DFT results

Fe23O25 (space group P-1, #2) by r2SCAN+U → elastic constant (C11) 287 GPa, elastic constant (C12) 133 GPa, elastic constant (C13) 112 GPa, elastic constant (C22) 271 GPa, elastic constant (C23) 122 GPa, elastic constant (C33) 250 GPa